Computed values

RPBE-D3(0) on r²SCAN+rVV10 geometries run on one S atom on free-standing graphene with a trivacancy, at the transition state for passing through (remark: bonds of the sheet break open; the top is a crossing of two spin states, not a saddle) finished: total m_spin = 2 μ_B
HSE06 run on oxygen vacancy near the SiO2/Ge(001) interface, 5.3 Å into the amorphous SiO2 from interface 2, at a site bonded to 2 Si (remark: one site in one model) finished: net spin moment, q = +1 = 1 μ_B, d(Si–Si), shortest across the vacancy in the +1 charge state = 4.21 Å, maximum on-site spin moment from Hirshfeld partitioning, on Si, charge state +1 = 0.68 μ_B
HSE06 run on H_i near the Al2O3/GaAs(001) interface with As termination, 8.8 Å into the GaAs from interface 1, the upper As-terminated (001) face of GaAs against Al2O3, bonded to 1 As + 1 Ga at charge +1, bonded to 1 Ga at charge -1 (remark: one site in one model) finished: net spin moment, q = 0 = 1 μ_B, closest-neighbor bond length of the H atom, to Ga, charge state 0 = 1.671 Å, IAO charge of the H atom, charge state 0 = -0.07 e, maximum on-site spin moment from Hirshfeld partitioning, on As, charge state 0 = 0.33 μ_B
HSE06 run on complex of one oxygen vacancy and 2 hydrogen atoms near the m-HfO2(001)/a-SiO2 interface, 2.0 Å into the amorphous SiO2 from interface 1 (remark: one site in one model; the passivant doesn't stay bonded at the defect) finished: net spin moment, q = +3 = 1 μ_B, maximum on-site spin moment from Hirshfeld partitioning, on Hf, charge state +3 = 0.39 μ_B
HSE06 run on interstitial O near the β-Ga2O3(-201)/a-Al2O3 interface, 4.2 Å into the β-Ga2O3 from interface 1, bonded to 2 O at charge +2, bonded to 3 Ga at charge -2 (remark: one site in one model) finished: net spin moment, q = -2 = 0.00 μ_B, closest-neighbor bond length of the O atom, to Ga, charge state -2 = 1.925 Å, IAO charge of the O atom, charge state -2 = -0.81 e
HSE06 run on V_O with NH added, near the amorphous La2O3/amorphous SiO2 interface, 1.8 Å into the amorphous La2O3 from interface 1 (remark: one site in one model; the passivant doesn't stay bonded at the defect) finished: net spin moment, q = +3 = 1 μ_B, maximum on-site spin moment from Hirshfeld partitioning, on N, charge state +3 = 0.57 μ_B
HSE06 run on a C vacancy with 2 N in place of 2 Si beside it near the interface of SiO2 on the polar faces of 4H-SiC, 3.8 Å into the 4H-SiC from interface 1, the Si face, (0001), of 4H-SiC against SiO2 (remark: one site in one model; the defect moves or rebonds away from this site) finished: net spin moment, q = -3 = 1 μ_B, maximum on-site spin moment from Hirshfeld partitioning, on C, charge state -3 = 0.47 μ_B
HSE06 run on an N dangling bond (backed by two Al and one Ga) with Se in place of the N near the interface of Si3N4 on the polar faces of Al0.25Ga0.75N, 1.0 Å into the Al0.25Ga0.75N from interface 2, the N face, (000-1), of Al0.25Ga0.75N against Si3N4 (remark: one site in one model; its depth differs with its charge) finished: net spin moment, q = +2 = 0.00 μ_B, closest-neighbor bond length of the Se atom, to N, charge state +2 = 1.910 Å, IAO charge of the Se atom, charge state +2 = 0.20 e
HSE06+D3(BJ) run on Se vacancy with added 2 F near the interface of amorphous Al2O3 on monolayer WSe2, 1.6 Å into the monolayer WSe2 from interface 1 (remark: one site in one model) finished: net spin moment, q = 0 = 0.00 μ_B
HSE06+D3(BJ) run on O interstitial near the amorphous HfO2/monolayer WS2 interface, 0.1 Å into the monolayer WS2 from interface 1, bonded to 1 S at charge 0, bonded to 1 H + 1 Hf at charge -2 (remark: one site in one model) finished: net spin moment, q = -1 = 1 μ_B, closest-neighbor bond length of the O atom, to S, charge state -1 = 1.538 Å, IAO charge of the O atom, charge state -1 = -0.88 e, maximum on-site spin moment from Hirshfeld partitioning, on W, charge state -1 = 0.19 μ_B
HSE06 run on neighbouring Cr_W + O_Se defect pair in a free-standing 2H-WSe2 monolayer (remark: may be a broken-symmetry spin state; such sites, shapes and spins missed their lab check) finished: total spin magnetization for charge state +1 = 1 μ_B
HSE06 run on near-interface V_Ga-H defect in an Al2O3/GaN(0001) stack, 0.8 Å into the GaN from interface 1, the Ga face, (0001), of GaN against Al2O3 (remark: one site in one model) finished: net spin moment, q = -2 = 0.00 μ_B, closest-neighbor bond length of the H atom, to N, charge state -2 = 1.028 Å, IAO charge of the H atom, charge state -2 = 0.33 e
HSE06 run on H_i close to the Ge(001)–HfO2 boundary, 0.2 Å into the Ge from interface 1, the upper (001) face of Ge against HfO2, bonded to 1 O at charge +1, bonded to 1 O at charge -1 (remark: one site in one model; the H stays a proton, with its electrons on the stack's own atoms) finished: net spin moment, q = -1 = 0.00 μ_B, closest-neighbor bond length of the H atom, to O, charge state -1 = 0.960 Å, IAO charge of the H atom, charge state -1 = 0.36 e
HSE06 run on hafnium on the silicon site near the interface of o-Hf0.5Zr0.5O2(100) on a-SiO2, 1.2 Å into the amorphous SiO2 from interface 2, at a site bonded to 4 O (remark: one site in one model; its rebonding leaves an atom further out short of a bond) finished: net spin moment, q = +2 = 0.00 μ_B, closest-neighbor bond length of the Hf atom, to O, charge state +2 = 1.930 Å, IAO charge of the Hf atom, charge state +2 = 1.64 e
HSE06 run on Ta_ad on free-standing ML 2H-WS2 (remark: the same atoms are lower as another defect; such sites, shapes and spins missed their lab check) finished: total spin magnetization for charge state -1 = 0.0 μ_B, nearest-neighbour Ta–S distance in charge state -1 = 2.33 Å, Ta height above the top atomic layer in charge state -1 = 0.12 Å, Bader charge of the Ta atom in charge state -1 = 1.28 e
HSE06+D3(BJ) run on near-interface V_O–H defect in an a-SiO2/ML MoS2 stack, 1.8 Å into the amorphous SiO2 from interface 1 (remark: one site in one model) finished: net spin moment, q = +1 = 0.00 μ_B, closest-neighbor bond length of the H atom, to Si, charge state +1 = 1.468 Å, IAO charge of the H atom, charge state +1 = -0.17 e
HSE06 run on O vacancy in the interfacial region between HfO2 and the Ga-terminated GaAs(001) substrate, 5.7 Å into the amorphous HfO2 from interface 2, the lower cation-terminated (001) face of GaAs against HfO2, at a site bonded to 3 Hf (remark: one site in one model; the defect moves or rebonds away from this site) finished: net spin moment, q = +2 = 0.00 μ_B, d(Hf–Hf), shortest across the vacancy in the +2 charge state = 3.73 Å
HSE06 run on a Si vacancy near the interface of Si3N4 on Si(001), 9.3 Å into the Si from interface 1, at a site bonded to 4 Si (remark: one site in one model; the defect moves or rebonds away from this site; the carrier is trapped on other atoms nearby) finished: net spin moment, q = -2 = 0.00 μ_B, d(Si–Si), shortest across the vacancy in the -2 charge state = 2.48 Å
HSE06 run on a Ga vacancy near the interface of Al2SiO5 on GaN(0001), 6.1 Å into the GaN from interface 1, the Ga face, (0001), of GaN against Al2SiO5, at a site bonded to 4 N (remark: one site in one model; the defect moves or rebonds away from this site) finished: net spin moment, q = +3 = 0.00 μ_B, d(N–N), shortest across the vacancy in the +3 charge state = 1.26 Å
HSE06 run on an As dangling bond (backed by one As, one Ga and one In) with S in place of the As near the interface of Al2O3 on As-terminated In0.5Ga0.5As(001), 1.3 Å into the In0.5Ga0.5As from interface 2, the lower As-terminated (001) face of In0.5Ga0.5As against Al2O3 (remark: one site in one model) finished: net spin moment, q = -2 = 0.00 μ_B, closest-neighbor bond length of the S atom, to Ga, charge state -2 = 2.255 Å, IAO charge of the S atom, charge state -2 = -0.42 e
HSE06 run on a Si vacancy near the interface of Al2O3 on Si(001), 0.4 Å into the Si from interface 2, the lower (001) face of Si against Al2O3, at a site bonded to 2 O + 2 Si (remark: one site in one model) finished: net spin moment, q = -2 = 0.00 μ_B, smallest O-Si spacing across the vacancy for defect charge -2 = 2.99 Å
HSE06 run on N interstitial near the amorphous SiO2/amorphous InGaZnO4 interface, 1.8 Å into the amorphous InGaZnO4 from interface 2, bonded to 1 Ga + 2 O at charge +3, bonded to 1 In + 1 O + 1 Si + 1 Zn at charge -1 (remark: one site in one model; its depth differs with its charge) finished: net spin moment, q = -1 = 0.00 μ_B, closest-neighbor bond length of the N atom, to O, charge state -1 = 1.452 Å, IAO charge of the N atom, charge state -1 = -0.74 e
HSE06 run on interstitial H near the interface of SiO2 on Si0.75Ge0.25(110) strained to Si, 4.3 Å into the amorphous SiO2 from interface 1, bonded to 1 Si at charge +1, bonded to 1 Si at charge -1 (remark: one site in one model; its rebonding leaves an atom further out short of a bond) finished: net spin moment, q = -1 = 0.00 μ_B, closest-neighbor bond length of the H atom, to Si, charge state -1 = 1.486 Å, IAO charge of the H atom, charge state -1 = -0.21 e
r²SCAN run on one excess Sb atom in hydrogenated a-Si with 10% H, charge +1, mean over cells (remark: a learned potential made the glass) finished: total magnetic moment in the initial state of migration = 0.0 μ_B, nearest-neighbor distance of Sb in the initial state of migration = 2.54 Å, lattice strain energy of the amorphous network before the migration jump = 1.09 eV